formula & system & theory & distance between the C-W neighbours that the load stretches most (at the highest stress) [Å] & radius of the largest void, to the nearest nucleus (at the highest stress) [Å] & largest lateral slip between neighbouring atoms (at the highest stress) [Å] \\
\hline
bcc W Σ9(114)[1-10] symmetric tilt grain boundary containing interstitial C & 34-site bicrystal (narrowest width 4.5 Å, GBs 13 Å apart) with one C per 0.21 nm² of GB, stretched normal to the GB plane at 0 K with the lateral cell vectors frozen, strain defined with respect to the clean GB cell's length & r²SCAN & 2.68 & 2.2 & 0.1 \\